YTi3N4 in No. 194 by PBEsol+DMFT → largest lasting moment of a d shell in the paramagnet 0.100 μB, largest instantaneous moment of a d shell 1.413 μB, mass enhancement of the quasiparticles 1.151
HfSn2TiS8 in No. 12, +1.2% biaxial strain in the (001) plane by GGA-PBEsol → energy relative to the unstrained cell 1.677 meV/atom, mean in-plane stress, positive in tension 1.052 GPa